First-principles data

Within SevenNet-0 (machine-learned potential), LiPd2BiO4 [P4/nmm] is found to have an enthalpy of formation of -1.05 eV atom⁻¹.

Within PBE+D3(BJ), a free-standing 2D crystal of β-gallium selenide (3-layer slab) is found to have a CBM depth below vacuum of 4.04 eV. Experiment gives GaSe (phase not stated) an electron affinity of 3.35 eV.

Within GGA-PBE, the (10-10) facet of ordered Ta0.5Nb0.5N [P-3m1] (d_slab = 10.1 Å) is found to have an average DOS within approximately ±0.2 eV of the Fermi level of 0.360 states/eV per atom.

ordered InP0.5Sb0.5 [P3m1] was studied in r²SCAN, where its atomic volume equals 30.3 Å3/atom.

1T-chromium ditelluride was studied in PW91, where its average DOS within approximately ±0.2 eV of the Fermi level equals 0.467 states/eV per atom, its mean carrier speed at the Fermi energy equals 5.650 10⁵ m/s, its spin polarization near EF equals 43.22 % and its maximum spin magnetic moment on a single atom equals 3.195 μB.

Within r2SCAN0, the (11-20) facet of wurtzite indium nitride (d_slab = 10.7 Å) is found to have an ionization energy of 6.31 eV.

Au_Ru (next to 3 Cu, 3 Mo and 6 Ru) in MoRu3Cu2 [P-6m2] (16.7% Au substitution) was studied in r²SCAN, where its a equals 2.722 Å, its cell parameter along the c axis equals 12.95 Å, its ⟨dNN⟩ (dopant site, 12-fold coordination) equals 2.785 Å and its change in average atomic volume equals 2.359 %.

The (10-10) facet of ZrTi2N3 [P-3m1] (d_slab = 10.7 Å) was studied in rev-vdW-DF2, where its average DOS within approximately ±0.2 eV of the Fermi level equals 0.476 states/eV per atom.

The (010) facet of ordered PtIn1.5Al0.5 [Cmmm] (d_slab = 18.8 Å) was studied in GGA-PBEsol, where its average DOS within approximately ±0.2 eV of the Fermi level equals 0.431 states/eV per atom.

As substituting for Ge in Si3C2Ge [P21] (1 in 4) was studied in r²SCAN, where its substitution energy E_sub equals 0.25 eV.

Within GGA-PBE, Va_Au^× in CoAuSi4 [C2/m] (biaxially strained by -0.8% in the (10-10) plane (ordered-cell indices), supercell of 24 atoms, chemical potentials of the pure elements) is found to have an E_f of 0.58 eV.

Au substituting for Hg in BeCdHgSe3 [P3m1] (1 in 4) was studied in r²SCAN, where its a equals 4.043 Å, its cell parameter along the c axis equals 10.39 Å, its ⟨dNN⟩ (dopant site, 4-fold coordination) equals 2.572 Å and its change in average atomic volume equals -1.716 %.

Within PBE+D3(BJ), the (11-20) surface of Si2CGe [R3m] (5.1 Å film) (remark: doubtful: it includes the strain energy of another functional's geometry) is found to have a surface energy of 0.98 J/m2.

Te_S (site 1 of 3) in a sheet of TaSn2S3Se3 (substituted fraction x = 1/9) was studied in r²SCAN, where its average DOS within approximately ±0.4 eV of the Fermi level equals 0.232 states/eV per atom.

Within PBEsol0, Va_O^× (next to 1 W) in ordered W0.5Mo0.5O3 [P4mm] (supercell of 32 atoms) (remark: doubtful: the moment doesn't fit the electron count, so bands are partly filled on this k-mesh) is found to have a calculated largest gap near EF of 0.879 eV, a calculated energy gap between occupied and unoccupied states of 0.000 eV, a total spin moment ms of the cell of 1.5 μB and a maximum spin magnetic moment on a single atom of 0.109 μB.

Within MACE-MPA-0+D3(BJ) (machine-learned potential), Va_O^× (next to 2 Hf and 1 Sn) in HfSnO4 [Cmmm] (24-atom supercell at +3% (001) epitaxial strain ({001} in tetragonal indexing), pure-element chemical potentials) is found to have an E_f of 5.21 eV.

Cd_Ga in GaAlAsBi [R3m] (substituted fraction x = 1/7) was studied in GGA-PBEsol, where its average DOS within approximately ±0.4 eV of the Fermi level equals 0.121 states/eV per atom.

Within r2SCAN+rVV10, NiNbO4 [P2/c] is found to have an atomic volume of 10.2 Å3/atom.

Va_Nb^× (next to 2 As and 4 P) in ordered NbAs0.5P0.5 [Imm2] (36-atom supercell at -0.75% (001) epitaxial strain ({001} in tetragonal indexing), pure-element chemical potentials) was studied in SevenNet-l3i5 (machine-learned potential), where its E_f equals 2.44 eV.

Nb_Ta (site 1 of 3) in TaVN2 [P-6] (16.7% Nb substitution) was studied in GGA-PBEsol, where its average DOS within approximately ±0.4 eV of the Fermi level equals 0.237 states/eV per atom.

Within DFT-LDA, the (001) facet of rutile tungsten dioxide [P4_2/mnm] (d_slab = 5.3 Å) is found to have an average DOS within approximately ±0.2 eV of the Fermi level of 0.173 states/eV per atom.

The (010) surface of CdBiO2Br [P21/m] (4.2 Å film) was studied in HSE, where its calculated minimum direct band gap equals 4.135 eV.

Within DFT-LDA, alpha-tin monoxide is found to have an enthalpy of formation of -1.39 eV atom⁻¹. In the lab, it shows a formation enthalpy of -68.4 kcal/mol (single crystal, 298 K).

The (110) facet of SrAg2 [Imma] (d_slab = 4.0 Å) was studied in r²SCAN (remark: doubtful: it includes the strain energy of another functional's geometry), where its surface energy equals 0.79 J/m2.